Computed values

gaseous HfCl2I, name: dichloroiodohafnium | G0W0@ωB97X-D3(BJ)//ωB97X-D3(BJ) (remark: not checked against measurements) | binding energy of occupied level 7, counted from the highest, with levels of like energy grouped: 13.9 eV | binding energy of occupied level 8, counted from the highest, with levels of like energy grouped: 21.1 eV | binding energy of occupied level 9, counted from the highest, with levels of like energy grouped: 24.8 eV
gaseous MoO2Cl2(py), name: dichlorodioxo(pyridine)molybdenum | G0W0@ωB97X-D3(BJ)//ωB97X-D3(BJ) (remark: not checked against measurements) | binding energy of occupied level 7, counted from the highest, with levels of like energy grouped: 11.8 eV | binding energy of occupied level 8, counted from the highest, with levels of like energy grouped: 12.3 eV | binding energy of occupied level 9, counted from the highest, with levels of like energy grouped: 13.1 eV | binding energy of occupied level 10, counted from the highest, with levels of like energy grouped: 13.3 eV | binding energy of occupied level 11, counted from the highest, with levels of like energy grouped: 13.7 eV | binding energy of occupied level 12, counted from the highest, with levels of like energy grouped: 13.9 eV
gaseous GeMe3(SiMe3), name: trimethyl(trimethylsilyl)germane | G0W0@ωB97X-D3(BJ)//ωB97X-D3(BJ) | binding energy of occupied level 7, counted from the highest, with levels of like energy grouped: 14.6 eV | binding energy of occupied level 8, counted from the highest, with levels of like energy grouped: 14.9 eV | binding energy of occupied level 9, counted from the highest, with levels of like energy grouped: 16.5 eV
gaseous ZrBr, name: zirconium monobromide | G0W0@ωB97X-D3(BJ)//ωB97X-D3(BJ) (remark: not checked against measurements; a ground state's spin is unsure) | binding energy of occupied level 7, counted from the highest, with levels of like energy grouped: 37.1 eV